| Crystal | Space group | Method | Remark | Magnetic moment [μB per atom] |
|---|---|---|---|---|
| TaI4Br | P4/n | r²SCAN+D4 | - | 0.00 |
| TiICl2 | Cmcm | r²SCAN+U+rVV10 | - | 0.00 |
| Cs2Fe2V2O9 | P-3m1 | r²SCAN+U | - | 0.00 |
| GdTiSi | P4/nmm | GGA-PBE | - | 2.36 |
| NaBaCoFeO4 | Pc | r²SCAN | - | 0.00 |
| CuBO2 | R-3m | r²SCAN | - | 0.00 |
| ZrS4 | P4/nbm | HSEsol | - | 0.00 |
| Rb2AgF4 | Cmce | r²SCAN | the magnetic order is undecided | 0.14 |